Simulation summary

Compound & System & Theory & Remark & Result \\
\hline
interstitial H in non-crystalline In-Ga oxide of metal ratio In:Ga = 1:1 & 180-atom model no. 3 & DFT (r2SCAN) & a learned potential made the glass; the activation energy is too high, to judge by measurements & percolation threshold energy for long-range hopping above the most stable site, charge state +1 1.54 eV \\
wurtzite ZnO with 4.17% Na and 4.17% Sc on the cation sublattice & zero pressure, single Zn44Na2Sc2O48 SQS realization, uniform (no nucleation or domain walls) switching through the layered hexagonal structure & DFT (r2SCAN) & not checked against measurements & ferroelectric switching barrier 89.9 meV per formula unit; energy difference between the reversed and initial states at fixed dopant positions 3.2 meV per formula unit; ferroelectric polarization P_s along c, half of the total reversal 2P_s 82.4 μC/cm² \\
clean (111) facet of Cu2O & ordered monolayer of the amine C6H7N (R-NH2 → RNH2*, R = phenyl), coverage 3.23 molecules nm⁻², 1 per surface cell & BEEF-vdW on rev-vdW-DF2 geometries & this kind of calculation missed its lab check; such changes were mostly too negative; a non-stoichiometric surface may be more stable; includes a rearrangement of the surface & work function change upon coating (vacuum level shift, no band bending) -1.86 eV \\
gas-phase protolysis RuCp2 + HCl → RuCpCl + CpH & - & transition-state theory with Eckart tunneling on r2SCAN-D4//ωB97X-D3(BJ) & the same calculation in ωB97M-V missed its lab check on rates & log10(k_∞/cm³ molecule⁻¹ s⁻¹) at 100 °C -31.3; log10(k_∞/cm³ molecule⁻¹ s⁻¹) at 200 °C -27.0; log10(k_∞/cm³ molecule⁻¹ s⁻¹) at 300 °C -24.4; log10(k_∞/cm³ molecule⁻¹ s⁻¹) at 400 °C -22.6 \\
a (001) superlattice of perovskite SrTiO3 and CaHfO3 & 1 and 1 cation planes in turn, stress-free, space group Pc, pseudocubic axes a ≤ b & PBEsol on r2SCAN+rVV10 geometries & not checked against measurements & mean Born effective charge Z*_aa of Ti 6.03 e; mean Born charge of titanium in the b direction 6.03 e; average dynamical effective charge of titanium in the c direction 5.80 e; mean Born effective charge Z*_aa of Hf 5.69 e; mean Born charge of hafnium in the b direction 5.69 e; average dynamical effective charge of hafnium in the c direction 6.31 e \\
SiH2I(ads) → SiH2(ads) + I(ads) on hexagonal MoSi2(10-11) (Si termination) & - & harmonic transition-state theory on RPBE//rev-vdW-DF2 & the surface itself rearranges & log10 of the rate constant of the forward reaction in s⁻¹ at 200 °C 11.5; log10 of the rate constant of the forward reaction in s⁻¹ at 300 °C 11.7; log10 of the rate constant of the forward reaction in s⁻¹ at 400 °C 11.8; lg(k_rev/s⁻¹) at 300 °C, site-normalised, unit coverages 7.6 \\
one Mo atom on a free-standing trigonal-prismatic (1H) TaS2 monolayer missing one S atom from its upper face & - & rev-vdW-DF2 & the same calculation in r2SCAN+rVV10 missed its lab check & E_b at the lowest-energy site, relative to the free atom (positive = bound) 5.10 eV; saddle-point energy for passing through, measured from the free-atom limit -2.87 eV; energy at the most stable site relative to bulk Mo 1.66 eV; relative energy of the pass-through transition state (zero: Mo atom in its bulk) 3.89 eV; energy at the global minimum site vs. adatom on the pristine sheet -0.09 eV; energy relative to an adatom on the pristine sheet at the transition state for passing through 2.14 eV \\
an As dangling bond (backed by one Al, one Ga and one In) near the interface of Al2O3 on As-terminated In0.5Ga0.5As(001) & 1.0 Å into the In0.5Ga0.5As from interface 2, the lower As-terminated (001) face of In0.5Ga0.5As against Al2O3, total charge 0, reaction: As-H → bare As + H in a nearby bond & r2SCAN + harmonic transition-state theory & one path at one site in one model; the bonds that change differ from those named; only H's modes are counted; no tunnelling; not checked against measurements & k_H/k_D for the forward reaction at 125 °C 2.9; k_H/k_D for the forward reaction at 400 °C 2.0 \\